Calculated properties

formula & space group & case & theory & remark & result \\
\hline
anti-K2NiF4-type Bi₂Ba₄O & - & free carriers (electrons) & r2SCAN + spin-orbit coupling & The undoped crystal's own electrons and holes change the coefficient by 10 μV/K or more up to 10¹⁸ per cm³ at 600 K and up to 10¹⁹ at 900 K, and the second set's often at heavier doping and lower temperature too. Those values hang on the gap, and on giving electrons and holes the same relaxation time. r2SCAN usually makes a gap too narrow. HSE06 gives these bands a gap of 0.48 eV & Seebeck coefficient α for a doping density of 1e+18/cm³ at 900 K -49 μV/K; Seebeck coefficient α for a doping density of 1e+19/cm³ at 900 K -236 μV/K; Seebeck coefficient α for a doping density of 1e+20/cm³ at 900 K -145 μV/K; Seebeck coefficient α for a doping density of 1e+21/cm³ at 900 K -92 μV/K \\
KLiYF5 & P21/c & holes & r2SCAN + spin-orbit coupling & The holes are so heavy that they may hop rather than move in bands, which the calculation assumes & Seebeck coefficient α for a doping density of 1e+18/cm³ at 900 K 865 μV/K; Seebeck coefficient α for a doping density of 1e+19/cm³ at 900 K 667 μV/K; Seebeck coefficient α for a doping density of 1e+20/cm³ at 900 K 468 μV/K; Seebeck coefficient α for a doping density of 1e+21/cm³ at 900 K 270 μV/K \\
ScGa(BO3)2 & R-3 & electrons & r2SCAN + spin-orbit coupling & - & Seebeck coefficient α for a doping density of 1e+18/cm³ at 900 K -895 μV/K; Seebeck coefficient α for a doping density of 1e+19/cm³ at 900 K -697 μV/K; Seebeck coefficient α for a doping density of 1e+20/cm³ at 900 K -498 μV/K; Seebeck coefficient α for a doping density of 1e+21/cm³ at 900 K -301 μV/K \\
KBrF₄ & I4/mcm & hole carriers & r2SCAN + spin-orbit coupling & The holes are so heavy that they may hop rather than move in bands, which the calculation assumes & Seebeck coefficient α for a doping density of 1e+18/cm³ at 900 K 852 μV/K; Seebeck coefficient α for a doping density of 1e+19/cm³ at 900 K 653 μV/K; Seebeck coefficient α for a doping density of 1e+20/cm³ at 900 K 454 μV/K; Seebeck coefficient α for a doping density of 1e+21/cm³ at 900 K 252 μV/K \\
ordered Hg₀.₂Cd₀.₈S & R3m & free carriers (electrons) & r2SCAN + spin-orbit coupling & - & Seebeck coefficient α for a doping density of 1e+18/cm³ at 900 K -381 μV/K; Seebeck coefficient α for a doping density of 1e+19/cm³ at 900 K -198 μV/K; Seebeck coefficient α for a doping density of 1e+20/cm³ at 900 K -66 μV/K \\
Sr₆CdSnB₆O₁₈ & R-3 & free carriers (electrons) & r2SCAN + spin-orbit coupling & - & Seebeck coefficient α for a doping density of 1e+18/cm³ at 900 K -569 μV/K; Seebeck coefficient α for a doping density of 1e+19/cm³ at 900 K -371 μV/K; Seebeck coefficient α for a doping density of 1e+20/cm³ at 900 K -185 μV/K; Seebeck coefficient α for a doping density of 1e+21/cm³ at 900 K -47 μV/K \\
Au₂CaF₈ & I422 & free carriers (electrons) & HSE06 + spin-orbit coupling & - & Seebeck coefficient α for a doping density of 1e+18/cm³ at 900 K -814 μV/K; Seebeck coefficient α for a doping density of 1e+19/cm³ at 900 K -616 μV/K; Seebeck coefficient α for a doping density of 1e+20/cm³ at 900 K -417 μV/K; Seebeck coefficient α for a doping density of 1e+21/cm³ at 900 K -221 μV/K \\
LiYW2O8 & P2/c & holes & HSE06 + spin-orbit coupling & - & Seebeck coefficient α for a doping density of 1e+18/cm³ at 900 K 819 μV/K; Seebeck coefficient α for a doping density of 1e+19/cm³ at 900 K 621 μV/K; Seebeck coefficient α for a doping density of 1e+20/cm³ at 900 K 423 μV/K; Seebeck coefficient α for a doping density of 1e+21/cm³ at 900 K 230 μV/K \\
wurtz-stannite CdAg₂GeS₄ & - & hole carriers & HSE06 + spin-orbit coupling & - & Seebeck coefficient α for a doping density of 1e+18/cm³ at 900 K 710 μV/K; Seebeck coefficient α for a doping density of 1e+19/cm³ at 900 K 512 μV/K; Seebeck coefficient α for a doping density of 1e+20/cm³ at 900 K 319 μV/K; Seebeck coefficient α for a doping density of 1e+21/cm³ at 900 K 150 μV/K \\
GaAlS3 & Cc & holes & HSE06 + spin-orbit coupling & - & Seebeck coefficient α for a doping density of 1e+18/cm³ at 900 K 754 μV/K; Seebeck coefficient α for a doping density of 1e+19/cm³ at 900 K 556 μV/K; Seebeck coefficient α for a doping density of 1e+20/cm³ at 900 K 358 μV/K; Seebeck coefficient α for a doping density of 1e+21/cm³ at 900 K 164 μV/K \\
ordered Mg₀.₇₅Zn₀.₂₅O & Cmmm & free carriers (electrons) & HSE06 + spin-orbit coupling & - & Seebeck coefficient α for a doping density of 1e+18/cm³ at 900 K -493 μV/K; Seebeck coefficient α for a doping density of 1e+19/cm³ at 900 K -298 μV/K; Seebeck coefficient α for a doping density of 1e+20/cm³ at 900 K -125 μV/K \\
luzonite-type In₀.₂₅Ga₀.₇₅N & - & hole carriers & HSE06 + spin-orbit coupling & - & Seebeck coefficient α for a doping density of 1e+18/cm³ at 900 K 788 μV/K; Seebeck coefficient α for a doping density of 1e+19/cm³ at 900 K 590 μV/K; Seebeck coefficient α for a doping density of 1e+20/cm³ at 900 K 392 μV/K; Seebeck coefficient α for a doping density of 1e+21/cm³ at 900 K 201 μV/K \\